Computed values

crystal	symmetry	system	functional	remark	result
zinc-blende SiGe	F-43m	P on Ge's site next to a vacancy of Si, an ordered alloy, net spin 1 μB at charge 0 and 2 μB at charge -1	hybrid DFT (HSE06)	the spin is unsure	offset ΔQ of the potential energy curve minima for charge states 0 and -1 4.02 amu^½ Å; largest atom displacement on changing charge state, 0/-1 0.24 Å
monoclinic zirconium dioxide	-	point defect Se_O, on the O site with 3 Zr neighbours at a mean 2.09 Å, net spin 0 μB at charge +4 and 1 μB at charge +3, in a metastable form at charge +4	hybrid DFT (HSE06)	it has rearranged away from the named sites; one charge is never the lowest (negative U)	offset ΔQ of the potential energy curve minima for charge states +4 and +3 4.51 amu^½ Å; largest atom displacement on changing charge state, +4/+3 0.45 Å
α-quartz silicon dioxide	No. 154	Al_Si–C_Si center, net spin 1 μB at charge 0 and 0 μB at charge -1	DFT (r2SCAN)	-	offset ΔQ of the potential energy curve minima for charge states 0 and -1 5.83 amu^½ Å; largest atom displacement on changing charge state, 0/-1 0.68 Å
A-type lanthana	-	point defect Sb_La, net spin 0 μB at charge +2 and 1 μB at charge +1, in a metastable form at charge +1	hybrid DFT (HSE06)	one charge is never the lowest (negative U)	offset ΔQ of the potential energy curve minima for charge states +2 and +1 7.65 amu^½ Å; largest atom displacement on changing charge state, +2/+1 0.82 Å
monoclinic HfO2	P21/c	La on Hf's site next to interstitial Cu, net spin 0 μB at charge +2 and 1 μB at charge +1, in a metastable form at charge +1	DFT (r2SCAN)	-	offset ΔQ of the potential energy curve minima for charge states +2 and +1 1.97 amu^½ Å; largest atom displacement on changing charge state, +2/+1 0.11 Å
HfZrO4 (HZO)	No. 7	point defect S_O, on the O site with 2 Hf + 1 Zr neighbours at a mean 2.11 Å, net spin 1 μB at charge +1 and 0 μB at charge 0	DFT (r2SCAN)	one charge is never the lowest (negative U)	offset ΔQ of the potential energy curve minima for charge states +1 and 0 2.53 amu^½ Å; largest atom displacement on changing charge state, +1/0 0.21 Å
α-Al2O3	R-3c	Y on Al's site next to a vacancy of O, net spin 0 μB at charge 0 and 1 μB at charge -1	DFT (r2SCAN)	-	offset ΔQ of the potential energy curve minima for charge states 0 and -1 1.91 amu^½ Å; largest atom displacement on changing charge state, 0/-1 0.18 Å
O vacancy near the SiO2/Si0.75Ge0.25(110) interface, with Si0.75Ge0.25 strained to Si	-	2.4 Å into the amorphous SiO2 from interface 1, at a site bonded to 2 Si	hybrid DFT (HSE06)	one site in one model; a metastable level; not converged with the cell's size; this method missed its lab check; includes rebonding	total mass-weighted displacement, +2/+1 10.8 amu^½ Å
4H-silicon carbide	-	N_C–N_i center, on the quasi-cubic site of C, net spin 1 μB at charge +1 and 0 μB at charge 0, in a metastable form at charge 0	DD-r2SCAN	it has rearranged away from the named sites	offset ΔQ of the potential energy curve minima for charge states +1 and 0 2.55 amu^½ Å; largest atom displacement on changing charge state, +1/0 0.37 Å
near-interface N vacancy in SiO2/GaN(1-100)	-	3.3 Å into the GaN from interface 1, at a site bonded to 4 Ga	hybrid DFT (HSE06)	one site in one model; this method missed its lab check	total mass-weighted displacement, +3/+1 7.9 amu^½ Å
MgO	Fm-3m	Fe on Mg's site, net spin 4 μB at charge +2 and 5 μB at charge +1	hybrid DFT (HSE06)	-	offset ΔQ of the potential energy curve minima for charge states +2 and +1 1.56 amu^½ Å; largest atom displacement on changing charge state, +2/+1 0.15 Å
beta-Ga2O3	C2/m	Zr on Ga's site next to a vacancy of O, on the Ga site with 6 O neighbours at a mean 2.00 Å and the O site with 3 Ga neighbours at a mean 1.87 Å, net spin 1 μB at charge +2 and 0 μB at charge +1, in a metastable form at charge +2	DD-r2SCAN	one charge is never the lowest (negative U); the pair isn't bound at some charges	offset ΔQ of the potential energy curve minima for charge states +2 and +1 3.87 amu^½ Å; largest atom displacement on changing charge state, +2/+1 0.29 Å
AlN (aluminum nitride)	-	Ga_Al–V_Al center, net spin 2 μB at charge -1 and 1 μB at charge -2	DD-r2SCAN	-	offset ΔQ of the potential energy curve minima for charge states -1 and -2 1.24 amu^½ Å; largest atom displacement on changing charge state, -1/-2 0.12 Å
zinc-blende GaP	F-43m	Ga on P's site, net spin 1 μB at charge -1 and 0 μB at charge -2	DFT (r2SCAN)	-	offset ΔQ of the potential energy curve minima for charge states -1 and -2 2.06 amu^½ Å; largest atom displacement on changing charge state, -1/-2 0.10 Å
Ge (germanium)	-	B_Ge–N_Ge center, net spin 0 μB at charge 0 and 1 μB at charge -1	HISS	the pair isn't bound at some charges	offset ΔQ of the potential energy curve minima for charge states 0 and -1 1.28 amu^½ Å; largest atom displacement on changing charge state, 0/-1 0.10 Å
tetragonal STO	-	point defect Ru_Ti, net spin 2 μB at charge +2 and 3 μB at charge +1	DD-r2SCAN	depends on the cell's size; may include a distortion of the host itself	offset ΔQ of the potential energy curve minima for charge states +2 and +1 1.53 amu^½ Å; largest atom displacement on changing charge state, +2/+1 0.07 Å